DFT results

- Ti4Si3Ge (P2/m, #10): PET-OMat-S (machine-learned potential) shear modulus (VRH average) 54.01 GPa, E_VRH 141.2 GPa
- Co3Pd (Imm2, #44): MEAM (force field) shear modulus (VRH average) 117.0 GPa, E_VRH 307.3 GPa, isotropic Poisson ratio (VRH) 0.314, polycrystalline P-wave velocity 6.734 km s⁻¹, speed of sound (shear waves, polycrystal) 3.510 km s⁻¹, θD^el 505.4 K
- Ba2TiNbO6 (P4/mmm, #123): MACE-MPA-0 (machine-learned potential) shear modulus (VRH average) 85.83 GPa, E_VRH 217.6 GPa, C11 271.9 GPa, C12 94.05 GPa, C13 97.68 GPa, C33 279.5 GPa
- AuCuSn2 (P-3m1): PET-MAD-S 1.6 (machine-learned potential) shear modulus (VRH average) 27.68 GPa, E_VRH 74.68 GPa, C11 111.2 GPa, C12 71.54 GPa, C13 56.19 GPa, C33 154.5 GPa